First-principles data

## non-crystalline In2O3, O atom (bonded to 4 In; 2.60 Å from the defect) at an O vacancy with one H 3.8 Å away (charge -1; as H on metal; the missing O was bonded to 3 In; the metals nearest to the vacant site are In at 1.8 Å, In at 1.9 Å, In at 2.2 Å, In at 3.5 Å and In at 3.5 Å)
HSE06 on r²SCAN geometries results
remark: such values missed their lab check; a learned potential made the glass; it may ionize in a larger cell; metals trap two of the electrons, and in HSE06 such forms are almost never as stable as charge +1
electric quadrupole coupling constant C_Q of the O-17 nucleus: -3.77 MHz

## In-Ga-O in the amorphous phase (In:Ga at. ratio 2:1), O atom (bonded to 2 In and 2 Ga; 3.05 Å from the defect) at interstitial H (charge -1; as H on metal; nearest metals Ga at 1.7 Å, In at 1.9 Å, In at 2.9 Å, In at 3.2 Å and Ga at 3.6 Å)
HSE06 on r²SCAN geometries results
remark: such values missed their lab check; a learned potential made the glass; usually not the lowest form at this charge
electric quadrupole coupling constant C_Q of the O-17 nucleus: -1.97 MHz

## In-Zn-O in the amorphous phase (In:Zn at. ratio 2:1), O atom (bonded to 3 In and 1 Zn; 3.20 Å from the defect) at an O vacancy holding two H (charge 0; as two H on metals; the missing O was bonded to 2 In and 2 Zn; nearest metals Zn at 2.1 Å, In at 2.3 Å, In at 2.5 Å, In at 3.0 Å and Zn at 3.3 Å)
HSE06 on r²SCAN geometries results
remark: such values missed their lab check; a learned potential made the glass; includes a lasting rearrangement of the glass
electric quadrupole coupling constant C_Q of the O-17 nucleus: 2.93 MHz

## amorphous InGaZnO_x (In/Ga/Zn molar ratio 2/1/2), O atom (bonded to 2 In and 1 Ga at 1.91 to 2.15 Å), defect-free, quenched sample 6
LAK on r²SCAN geometries results
remark: such values missed their lab check; a learned potential made the glass; the sign means little, as η is near 1
electric quadrupole coupling constant C_Q of the O-17 nucleus: -2.64 MHz

## In-Ga-O in the amorphous phase (In:Ga at. ratio 1:5), O atom (bonded to 3 Ga; 2.26 Å from the defect) at interstitial H (charge -1; as a hydroxyl; nearest metals Ga at 2.2 Å, Ga at 2.3 Å, Ga at 2.3 Å, Ga at 2.6 Å and Ga at 2.7 Å)
HSE06 on r²SCAN geometries results
remark: such values missed their lab check; a learned potential made the glass; metals trap two of the electrons, and in HSE06 such forms are almost never as stable as charge +1; includes a lasting rearrangement of the glass
electric quadrupole coupling constant C_Q of the O-17 nucleus: 5.28 MHz

## In-Ga-O in the amorphous phase (In:Ga at. ratio 1:1), O atom (bonded to 1 In and 2 Ga; 3.99 Å from the defect) at an O vacancy with one H 3.7 Å away (charge -1; as H on metal; the missing O was bonded to 1 In and 2 Ga; the metals nearest to the vacant site are In at 1.5 Å, In at 2.0 Å, In at 2.4 Å, In at 3.3 Å and Ga at 3.3 Å)
HSE06 on r²SCAN geometries results
remark: such values missed their lab check; a learned potential made the glass; it may ionize in a larger cell; metals trap two of the electrons, and in HSE06 such forms are almost never as stable as charge +1
electric quadrupole coupling constant C_Q of the O-17 nucleus: 3.61 MHz

## amorphous InGaZnO_x (In/Ga/Zn molar ratio 2/3/1), O atom (bonded to 1 In, 2 Ga and 1 Zn; to 2 Ga and 1 Zn without the defect; 3.25 Å from the defect) at an O vacancy (charge +2; the missing O was bonded to 2 In, 1 Ga and 1 Zn; nearest metals In at 2.3 Å, In at 2.6 Å, Zn at 2.7 Å, Ga at 2.7 Å and In at 3.4 Å)
HSE06 on r²SCAN geometries results
remark: such values missed their lab check; a learned potential made the glass
electric quadrupole coupling constant C_Q of the O-17 nucleus: -2.93 MHz

## amorphous Ga-Zn oxide (Ga:Zn = 1:5), O atom (neighbours Ga at 1.95 Å (which has 3 O), Zn at 1.96 Å (4 O), Ga at 1.96 Å (5 O), Zn at 2.07 Å (4 O); 3.03 Å from the defect) at an O vacancy with one H 2.8 Å away (charge -1; as H on metal; the missing O was bonded to 1 Ga and 2 Zn; the metals nearest to the vacant site are Zn at 1.5 Å, Ga at 1.6 Å, Zn at 1.9 Å, Zn at 3.2 Å and Zn at 3.5 Å)
r2SCAN results
remark: such values missed their lab check; a learned potential made the glass; metals trap two of the electrons, and in HSE06 such forms are almost never as stable as charge +1
electric quadrupole coupling constant C_Q of the O-17 nucleus: -3.44 MHz
quadrupole asymmetry parameter η: 0.83

## Ga-Zn-O in the amorphous phase (Ga:Zn at. ratio 5:1), O atom (bonded to 3 Ga and 1 Zn at 1.88 to 2.07 Å), defect-free, quenched sample 5
LAK on r²SCAN geometries results
remark: such values missed their lab check; a learned potential made the glass
electric quadrupole coupling constant C_Q of the O-17 nucleus: 2.18 MHz

## amorphous InGaZnO_x (In/Ga/Zn molar ratio 1/2/1), O atom (neighbours Ga at 1.82 Å (which has 4 O), Ga at 1.85 Å (4 O), In at 2.30 Å (4 O); 3.62 Å from the defect) at an O vacancy (charge 0; the missing O was bonded to 1 In and 3 Ga; nearest metals Ga at 1.4 Å, In at 2.0 Å, Ga at 2.3 Å, Ga at 2.6 Å and Ga at 3.5 Å)
HSE06 on r²SCAN geometries results
remark: such values missed their lab check; a learned potential made the glass
electric quadrupole coupling constant C_Q of the O-17 nucleus: 5.92 MHz
quadrupole asymmetry parameter η: 0.74

## amorphous In-Ga-Zn oxide (In:Ga:Zn = 3:2:1), O atom (bonded to 1 Ga and 2 Zn; 2.64 Å from the defect) at an O vacancy holding one H (charge -1; as H on metal; the missing O was bonded to 2 In, 1 Ga and 1 Zn; nearest metals Ga at 1.6 Å, In at 2.1 Å, In at 2.2 Å, Zn at 2.9 Å and Zn at 3.0 Å)
LAK on r²SCAN geometries results
remark: such values missed their lab check; a learned potential made the glass; it may ionize in a larger cell; metals trap two of the electrons, and in HSE06 such forms are almost never as stable as charge +1
electric quadrupole coupling constant C_Q of the O-17 nucleus: 5.01 MHz

## In-Zn-O in the amorphous phase (In:Zn at. ratio 1:3), O atom (bonded to 2 In and 2 Zn; 3.18 Å from the defect) at two interstitial H from a split H2 (charge 0; as one H on metal and a hydroxyl; the metals nearest to either H are Zn at 1.6 Å, Zn at 2.3 Å, Zn at 2.4 Å, Zn at 2.4 Å and Zn at 2.6 Å)
HSE06 on r²SCAN geometries results
remark: such values missed their lab check; a learned potential made the glass
electric quadrupole coupling constant C_Q of the O-17 nucleus: -2.31 MHz

## amorphous Ga2O3, O atom (bonded to 3 Ga at 1.86 to 1.94 Å) (the higher in coupling of 2 such), defect-free, quenched sample 6
r²SCAN with semicore states results
remark: such values missed their lab check; a learned potential made the glass
electric quadrupole coupling constant C_Q of the O-17 nucleus: 6.11 MHz

## amorphous InGaZnO_x (In/Ga/Zn molar ratio 3/1/1), O atom (bonded to 3 In and 1 Zn; 2.56 Å from the defect) at interstitial H (charge +1; as a hydroxyl; nearest metals Zn at 2.4 Å, Zn at 2.4 Å, In at 2.7 Å, In at 2.9 Å and Ga at 3.0 Å)
LAK on r²SCAN geometries results
remark: such values missed their lab check; a learned potential made the glass
electric quadrupole coupling constant C_Q of the O-17 nucleus: -1.45 MHz

## In-Ga-O in the amorphous phase (In:Ga at. ratio 1:2), O atom (bonded to 1 In and 2 Ga; 3.63 Å from the defect) at interstitial H (charge +1; as a hydroxyl; nearest metals Ga at 2.4 Å, Ga at 2.5 Å, In at 3.0 Å, Ga at 3.2 Å and Ga at 3.3 Å)
r2SCAN results
remark: such values missed their lab check; a learned potential made the glass; includes a lasting rearrangement of the glass
electric quadrupole coupling constant C_Q of the O-17 nucleus: 3.81 MHz
quadrupole asymmetry parameter η: 0.64

## Ga-Zn-O in the amorphous phase (Ga:Zn at. ratio 1:2), O atom (bonded to 1 Ga and 2 Zn at 1.81 to 1.95 Å), defect-free, quenched sample 5
LAK on r²SCAN geometries results
remark: such values missed their lab check; a learned potential made the glass
electric quadrupole coupling constant C_Q of the O-17 nucleus: 3.96 MHz

## amorphous In-Ga-Zn oxide (In:Ga:Zn = 3:1:2), O atom (bonded to 2 In and 2 Zn; 2.80 Å from the defect) at interstitial H (charge +1; as a hydroxyl; nearest metals Zn at 2.5 Å, In at 2.5 Å, In at 2.8 Å, In at 2.9 Å and Ga at 2.9 Å)
r2SCAN results
remark: such values missed their lab check; a learned potential made the glass
electric quadrupole coupling constant C_Q of the O-17 nucleus: 2.34 MHz
quadrupole asymmetry parameter η: 0.57

## amorphous InGaZnO_x (In/Ga/Zn molar ratio 2/1/1), O atom (bonded to 3 In and 1 Zn; 3.82 Å from the defect) at an O vacancy (charge 0; the missing O was bonded to 1 In and 2 Ga; nearest metals Ga at 1.1 Å, Ga at 1.7 Å, In at 2.6 Å, In at 3.0 Å and Zn at 3.3 Å)
LAK on r²SCAN geometries results
remark: such values missed their lab check; a learned potential made the glass; the sign means little, as η is near 1
electric quadrupole coupling constant C_Q of the O-17 nucleus: 2.24 MHz

## amorphous InGaZnO_x (In/Ga/Zn molar ratio 5/1/3), O atom (bonded to 2 In and 2 Zn; 3.98 Å from the defect) at an O vacancy with one H 2.5 Å away (charge -1; as H on metal; the missing O was bonded to 2 In, 1 Ga and 1 Zn; the metals nearest to the vacant site are In at 1.8 Å, In at 1.9 Å, In at 2.7 Å, In at 3.3 Å and Ga at 3.6 Å)
r2SCAN results
remark: such values missed their lab check; a learned potential made the glass; it may ionize in a larger cell; metals trap two of the electrons, and in HSE06 such forms are almost never as stable as charge +1
electric quadrupole coupling constant C_Q of the O-17 nucleus: -1.91 MHz
quadrupole asymmetry parameter η: 0.66

## amorphous Ga-Zn oxide (Ga:Zn = 1:1), O atom (bonded to 2 Ga and 2 Zn; 2.79 Å from the defect) at interstitial H (charge -1; as H on metal; nearest metals Zn at 1.6 Å, Zn at 1.7 Å, Ga at 2.8 Å, Ga at 3.3 Å and Zn at 3.4 Å)
HSE06 on r²SCAN geometries results
remark: such values missed their lab check; a learned potential made the glass; usually not the lowest form at this charge; includes a lasting rearrangement of the glass
electric quadrupole coupling constant C_Q of the O-17 nucleus: 1.97 MHz

## amorphous In-Zn oxide (In:Zn = 1:5), O atom (bonded to 1 In and 3 Zn; 2.85 Å from the defect) at an O vacancy holding two H (charge 0; as two H on metals; the missing O was bonded to 4 Zn; nearest metals Zn at 1.9 Å, Zn at 1.9 Å, Zn at 2.3 Å, Zn at 2.4 Å and Zn at 3.1 Å)
r2SCAN results
remark: such values missed their lab check; a learned potential made the glass
electric quadrupole coupling constant C_Q of the O-17 nucleus: 2.96 MHz
quadrupole asymmetry parameter η: 0.77

## amorphous InGaZnO4, O atom (bonded to 1 In, 1 Ga and 1 Zn; 3.30 Å from the defect) at an O vacancy (charge +2; the missing O was bonded to 1 In, 1 Ga and 2 Zn; nearest metals Zn at 2.2 Å, Zn at 2.4 Å, Ga at 2.5 Å, In at 2.6 Å and Ga at 3.5 Å)
HSE06 on r²SCAN geometries results
remark: such values missed their lab check; a learned potential made the glass; the sign means little, as η is near 1
electric quadrupole coupling constant C_Q of the O-17 nucleus: 5.35 MHz

## amorphous InGaZnO_x (In/Ga/Zn molar ratio 1/3/6), O atom (bonded to 1 In, 2 Ga and 1 Zn; 3.62 Å from the defect) at interstitial H (charge +1; as a hydroxyl; nearest metals Zn at 2.4 Å, Zn at 2.4 Å, Zn at 2.5 Å, In at 2.8 Å and Ga at 2.8 Å)
HSE06 on r²SCAN geometries results
remark: such values missed their lab check; a learned potential made the glass; includes a lasting rearrangement of the glass
electric quadrupole coupling constant C_Q of the O-17 nucleus: 1.94 MHz

## In-Zn-O in the amorphous phase (In:Zn at. ratio 1:1), O atom (bonded to 2 In and 1 Zn; to 3 In and 1 Zn without the defect; 3.60 Å from the defect) at interstitial H (charge -1; as a hydroxyl; nearest metals Zn at 2.4 Å, Zn at 2.5 Å, Zn at 2.6 Å, Zn at 2.8 Å and In at 3.3 Å)
HSE06 on r²SCAN geometries results
remark: such values missed their lab check; a learned potential made the glass; it may ionize in a larger cell; metals trap two of the electrons, and in HSE06 such forms are almost never as stable as charge +1; the sign means little, as η is near 1
electric quadrupole coupling constant C_Q of the O-17 nucleus: 3.81 MHz